First-principles data

elementary step cyclo[C(C(CH<sub>3</sub>)<sub>2</sub>)CHCHC(CH<sub>3</sub>)CHCH]* + O* -> cyclo[C(C(CH<sub>2</sub>)(CH<sub>3</sub>))CHCHC(CH<sub>3</sub>)CHCH]* + OH* on the Ru(0001) surface; optB88-vdW//rev-vdW-DF2 (remark: not checked against measurements); reaction energy at infinite separation of the adsorbed species 0.36 eV
reaction N<sub>2</sub>H<sub>4</sub>* + Cl* → NH<sub>2</sub>NH* + HCl* on the Mo(321) surface; rev-vdW-DF2 (remark: not checked against measurements); reaction energy at infinite separation of the adsorbed species 1.64 eV